With r²SCAN, we obtain for Pt3NaO4 in Pm-3n a net magnetic moment μ of 0.00 μ_B/atom. With r²SCAN+rVV10, we obtain for PaF5 in I4/m a density ρ of 6.00 g/cm³, an energy above the convex hull of competing phases of 6 meV atom⁻¹ and a cohesive energy Ec of 5.86 eV/atom. Experiment gives PaF5 (tetragonal, I-42d) a density of 6.28 g/cm³. With r²SCAN, we obtain for SrRuSiO5 in C2/c a net magnetic moment μ of 0.00 μ_B/atom. Calculations on Bi2CoFeO6 in I4mm with r²SCAN+U yield a density ρ of 7.90 g/cm³ and an energy above the convex hull of competing phases of 31 meV atom⁻¹. With r²SCAN+rVV10, we obtain for Ba4Zr5O8N4 in I4/mmm an average volume per atom of 15.3 Å3/atom. With r²SCAN+rVV10, we obtain for GaCuI2Br2 in C2 an E_f of -0.60 eV/atom. Calculations on MgS2 in Pa-3 with r²SCAN yield an E_f of -1.11 eV/atom. Calculations on PtAgKO2 in Cmcm with HSE yield a net magnetic moment μ of 0.00 μ_B/atom.